DFT (r2SCAN) gives BiRhF6 (R-3, No. 148) (remark: without LO-TO splitting) a maximum zone-center phonon frequency (no LO-TO splitting) of 561 1/cm.
DFT (r2SCAN) gives Ba3Y2WO9 (P-3m1, No. 164) (remark: has imaginary modes; without LO-TO splitting) a maximum zone-center phonon frequency (no LO-TO splitting) of 835 1/cm.
DFT (r2SCAN) gives CaAlSiH (P3m1) (remark: without LO-TO splitting) a maximum zone-center phonon frequency (no LO-TO splitting) of 1308 1/cm.
DFT (r2SCAN) predicts that Sr2NbN3 (C2/c) (remark: without LO-TO splitting) has a maximum zone-center phonon frequency (no LO-TO splitting) of 904 1/cm.
DFT (r2SCAN) predicts that Mg2ZnBN3 (P63/mmc, No. 194) (remark: without LO-TO splitting) has a maximum zone-center phonon frequency (no LO-TO splitting) of 1868 1/cm.
r2SCAN+rVV10 gives W2MoTe2Se4 (P-6m2, No. 187) (remark: without LO-TO splitting) a maximum zone-center phonon frequency (no LO-TO splitting) of 302 1/cm.
DFT (r2SCAN) gives aluminum thiophosphate (AlPS4) (I-4, No. 82) (remark: without LO-TO splitting) a maximum zone-center phonon frequency (no LO-TO splitting) of 547 1/cm.
r2SCAN+rVV10 gives BaTeS3 (Pnma, No. 62) (remark: without LO-TO splitting) a maximum zone-center phonon frequency (no LO-TO splitting) of 371 1/cm.